Simulation summary

Task: estimate the ωB97M-V//r2SCAN+rVV10 result for Sn(NMe2)4 adsorbed on α-quartz SiO2(0001) with 9.7 geminal silanols per nm² (not dissociated, surface concentration 0.70E14 cm-2) (remark: the same calculation in r2SCAN+rVV10 missed its lab check; at best metastable, as a reacted form is lower in r2SCAN+rVV10).
Answer: ΔE_ads (negative means binding) -0.93 eV

Task: estimate the r2SCAN+rVV10 result for C2H4 on an amorphous InGaZnO4 film surface with [OH] = 6.9 nm⁻² (not dissociated, surface concentration 0.86E14 cm-2) (remark: not checked against measurements; one small patch, and a learned potential made the glass; the surface is metastable, as it has a lower form; a bond of the surface opens).
Answer: ΔE_ads (negative means binding) -0.80 eV

Task: estimate the HSE06-D3//r2SCAN+rVV10 result for 1,4-di-tert-butyl-1,4-diazabutadiene adsorbed on hydroxylated α-Al2O3(0001), with 15.3 bridging OH per nm² (not dissociated, surface concentration 0.73E14 cm-2) (remark: not checked against measurements).
Answer: ΔE_ads (negative means binding) -1.00 eV

Task: estimate the vdW-DF2 result for the SbBr3 adsorption complex on clean Cu(111) (not dissociated, surface concentration 1.14E14 cm-2) (remark: the same calculation in r2SCAN+rVV10 missed its lab check; at best metastable, as a reacted form is lower in r2SCAN+rVV10).
Answer: ΔE_ads (negative means binding) -0.54 eV

Task: estimate the HSE06-D3//r2SCAN+rVV10 result for GaCl3 on 2×1-reconstructed Si0.5Ge0.5(100) with both atoms of each dimer capped by one H (not dissociated, surface concentration 0.82E14 cm-2) (remark: not checked against measurements; one random arrangement of the alloy; counts from the monomer, though the vapour can be largely dimers; at best metastable, as a reacted form is lower in r2SCAN+rVV10).
Answer: ΔE_ads (negative means binding) -0.91 eV

Task: estimate the rev-vdW-DF2 result for I(ads) as an atomic adsorbate on Al-terminated Al3Ti(110) (remark: this method missed its lab check).
Answer: binding energy to the surface (negative if bound) -2.71 eV and formation energy relative to HI(g) and H2(g) -1.59 eV

Task: estimate the r2SCAN+rVV10//rev-vdW-DF2 result for SiHBr3 adsorbed on Si-terminated C54-TiSi2(111) (remark: the same calculation in rev-vdW-DF2 missed its lab check; some starts fell apart, so it may be short-lived).
Answer: binding energy to the surface (negative if bound) -0.47 eV and formation energy relative to HBr(g), SiH4(g) and H2(g) -2.87 eV

Task: estimate the RPA+rSE@PBEsol//r2SCAN+rVV10 result for MoO2Cl2 adsorbed on amorphous HfO2 with 6.7 OH per nm² (coverage 0.84 per nm², intact) (remark: not checked against measurements; one small patch, and a learned potential made the glass).
Answer: ΔE_ads (negative means binding) -2.16 eV

Task: estimate the RPBE-D3//r2SCAN+rVV10 result for adsorption system of SF6 on hydroxylated TiO2(001) (anatase), 4.7 terminal OH nm^-2 (not dissociated, surface concentration 0.78E14 cm-2) (remark: not checked against measurements; the real surface's reconstruction is left out).
Answer: ΔE_ads (negative means binding) -0.25 eV

Task: estimate the RPA@PBEsol//r2SCAN+rVV10 result for MoO2Cl2 adsorbed on Ru(0001) precovered with 1 ML H in fcc hollows (not dissociated, surface concentration 0.99E14 cm-2) (remark: not checked against measurements).
Answer: ΔE_ads (negative means binding) -0.37 eV

Task: estimate the r2SCAN+rVV10//rev-vdW-DF2 result for SiF2 adsorbed on the Co/Si termination of CoSi2(110) (remark: the same calculation in rev-vdW-DF2 missed its lab check).
Answer: binding energy to the surface (negative if bound) -2.45 eV and formation energy relative to HF(g), SiH4(g) and H2(g) -3.30 eV

Q: What does rev-vdW-DF2 give for CO2 adsorbed on Al-terminated Al3Ta(110) (remark: this method missed its lab check)?
A: The binding energy to the surface (negative if bound) is -0.99 eV and the formation energy relative to H2O(g), CH4(g) and H2(g) is 0.99 eV.

Task: estimate the RPBE//rev-vdW-DF2 result for H2 adsorbed on the Hf/N termination of HfN(100) (remark: the same calculation in rev-vdW-DF2 missed its lab check; the program warned about an electronic state).
Answer: binding energy to the surface (negative if bound) 0.05 eV

Q: What does rev-vdW-DF2//r2SCAN+rVV10 give for the H2O/β-Si3N4(10-10) adsorption system with site densities of 4.5 per nm² for NH2 and 4.5 per nm² for NH (not dissociated, surface concentration 0.76E14 cm-2) (remark: not checked against measurements)?
A: The ΔE_ads (negative means binding) is -0.57 eV.

Q: What does r2SCAN+rVV10 give for C2H4 on mono-H-terminated Si(100)-(2×1), both dimer atoms carrying one H each (not dissociated, surface concentration 0.85E14 cm-2) (remark: not checked against measurements; at best metastable, as a reacted form is lower in r2SCAN+rVV10)?
A: The ΔE_ads (negative means binding) is -0.15 eV.

Q: What does RPBE//rev-vdW-DF2 give for MoO2Br2 on H-precovered Mo(110) (5.3 H/nm²) (in-plane cell area 1.12 nm²) (remark: the same calculation in rev-vdW-DF2 missed its lab check on clean surfaces; it may split as it lands)?
A: The binding energy to the surface (negative if bound) is -3.16 eV and the ΔΔE_ads vs. clean surface (positive = weaker binding) is 0.14 eV.

Task: estimate the r2SCAN+rVV10 result for SiMe2(NMe2)2 adsorbed on bare TiN(100) (not dissociated, surface concentration 0.86E14 cm-2) (remark: this method missed its lab check).
Answer: ΔE_ads (negative means binding) -1.43 eV

Q: What does r2SCAN+rVV10 give for Mo(C6H6)2 over W(110) half covered by a (2×1) O adlayer in threefold hollows (not dissociated, surface concentration 0.88E14 cm-2) (remark: not checked against measurements)?
A: The ΔE_ads (negative means binding) is -1.27 eV.

Q: What does rev-vdW-DF2//r2SCAN+rVV10 give for HfCl4 adsorbed on zinc-blende ZnS(110), with one H2S for each top Zn, a third of them split into SH and H (not dissociated, surface concentration 0.82E14 cm-2) (remark: not checked against measurements; at best metastable, as a reacted form is lower in r2SCAN+rVV10)?
A: The ΔE_ads (negative means binding) is -0.82 eV.

Q: What does r2SCAN+rVV10 give for pyridine adsorbed on a free monolayer of WS2 (not dissociated, surface concentration 0.72E14 cm-2) (remark: not checked against measurements)?
A: The ΔE_ads (negative means binding) is -0.47 eV.

Q: What does HSE06-D3//r2SCAN+rVV10 give for Sn(NMe2)4 adsorbed on AlN(0001), with NH2 on three in four of the top Al atoms and NH3 on the rest (coverage 1.00 per nm², intact) (remark: not checked against measurements; the slab has an unscreened polarization field)?
A: The ΔE_ads (negative means binding) is -0.75 eV.

Task: estimate the r2SCAN+rVV10 result for ZrCl4 adsorbed on diamond(100)-(2×1), with one H on each dimer atom (coverage 0.99 per nm², intact) (remark: not checked against measurements).
Answer: ΔE_ads (negative means binding) -0.40 eV

Task: estimate the RPBE-D3//r2SCAN+rVV10 result for HNMe2 adsorbed on bare InP(110) (not dissociated, surface concentration 0.68E14 cm-2) (remark: the same calculation in r2SCAN+rVV10 missed its lab check).
Answer: ΔE_ads (negative means binding) -1.20 eV

Q: What does rev-vdW-DF2 give for CH2F2 adsorbed on Ir(111), with a quarter layer of O in fcc hollows (2×2) (coverage 0.98 per nm², intact) (remark: not checked against measurements)?
A: The ΔE_ads (negative means binding) is -0.27 eV.

Task: estimate the rev-vdW-DF2//r2SCAN+rVV10 result for ZrCl4 adsorbed at the fluorinated (10-10) face of wurtzite ZnO, 11.9 F per square nanometre (not dissociated, surface concentration 0.75E14 cm-2) (remark: not checked against measurements; the surface is metastable, as it has a lower form; at best metastable, as a reacted form is lower in r2SCAN+rVV10; a bond of the surface opens).
Answer: ΔE_ads (negative means binding) -1.48 eV

Task: estimate the rev-vdW-DF2 result for BMe3 adsorbed on bare Rh(111) (not dissociated, surface concentration 1.01E14 cm-2) (remark: the same calculation in r2SCAN+rVV10 missed its lab check).
Answer: ΔE_ads (negative means binding) -0.76 eV

Task: estimate the vdW-DF2 result for imidazole adsorbed on bare β-Mo2N(001) (not dissociated, surface concentration 0.69E14 cm-2) (remark: the same calculation in r2SCAN+rVV10 missed its lab check; the surface is metastable, as it has a lower form).
Answer: ΔE_ads (negative means binding) -1.04 eV

Task: estimate the r2SCAN+rVV10 result for acetylacetone (enol) adsorbed on hydroxylated bixbyite Y2O3(111), with 3.1 bridging OH per nm² (not dissociated, surface concentration 0.52E14 cm-2) (remark: not checked against measurements; at best metastable, as a reacted form is lower in r2SCAN+rVV10).
Answer: ΔE_ads (negative means binding) -1.61 eV

Q: What does r2SCAN+rVV10 give for SiH4 on hydroxylated h-La2O3(0001) (10.0 OH/nm²) (not dissociated, surface concentration 0.83E14 cm-2) (remark: not checked against measurements; one of several forms of this termination; the surface is metastable, as it has a lower form)?
A: The ΔE_ads (negative means binding) is -0.39 eV.

Q: What does RPBE//rev-vdW-DF2 give for cyclo-CH2CH2CH2CHCH_ads at the Al/Ir-terminated IrAl(110) surface (remark: the same calculation in rev-vdW-DF2 missed its lab check)?
A: The binding energy to the surface (negative if bound) is -0.27 eV and the formation energy relative to CH4(g) and H2(g) is 5.10 eV.

Task: estimate the r2SCAN+rVV10//rev-vdW-DF2 result for CH3CH(CH3)NC(CH3)NC(CH3)CH3 adsorbed on Ni-terminated δ-Ni2Si(100) (axes b < a < c) (remark: the same calculation in rev-vdW-DF2 missed its lab check).
Answer: binding energy to the surface (negative if bound) -2.80 eV and formation energy relative to CH4(g), NH3(g) and H2(g) 6.14 eV

Q: What does vdW-DF2 give for adsorbed MoCl5 on the distorted bare c-TaN(100) surface (not dissociated, surface concentration 0.65E14 cm-2) (remark: the same calculation in r2SCAN+rVV10 missed its lab check; the thin slab distorts; the surface is metastable, as it has a lower form)?
A: The ΔE_ads (negative means binding) is -6.16 eV.